Calculated properties

- amorphous HfO2 with 6.7 OH per nm², carrying the product of O-H* + Mo(NtBu)2(NMe2)2 → O-Mo(NtBu)2(NMe2)* + HNMe2, reaction Mo(NtBu)2(NMe2)* + H2 → MoH(NtBu)(NHtBu)(NMe2)*, 2.39 nm² cell: ωB97M-V//r2SCAN+rVV10 (remark: not checked against measurements; one patch of a glass that a learned potential made; other bonds change too; the reference surface relaxed to a lower form) activation barrier from the adsorbed state 1.51 eV, ETS relative to the separated reactants 1.42 eV, ΔEr for forming the adsorbed products from the non-interacting reactants -0.02 eV